r²SCAN+rVV10 predicts that HfI4 adsorbed on a full inhibitor layer of (dimethylamino)trimethylsilane (bound by SiMe3(NMe2) → SiC5H14N* + ½ H2; 1.9 per nm²) on bare Ru(0001) (1.57 nm² cell) has a d_min(I_molecule–H_inhibitor) of 3.20 Å, a height of the precursor's Hf relative to the undisturbed layer's topmost non-H atom of 3.3 Å and a q_Bader of the adsorbed molecule of -0.07 e.